Calculated properties

monoclinic KMgTiBr6 in Cc
functional: HSE06
calculated least direct gap: 2.65 eV

orthorhombic FrRbAu2 in Amm2
functional: r²SCAN
electron density of states mass: 0.55 m_e
effective density of conduction states at 300 K: 1e+19 per cm³
distance to the next conduction band: 1.50 eV
hole mass: 0.39 m_e
hole density of states mass: 0.67 m_e
effective density of valence states at 300 K: 1.4e+19 per cm³

La3In4Ga2 in C2/m
functional: r²SCAN
resistivity times mean free path along worst axis: 26.7 ×10⁻¹⁶ Ω m²

CaIn in Pm-3m
functional: r²SCAN
wavelength (dip in reflectance): 510 nm
reflectance (dip in reflectance): 48 %